DFT results

In₄SbAs₃ in P-43m by PBEsol+D3(BJ)+SOC → computed E_gap 0.00 eV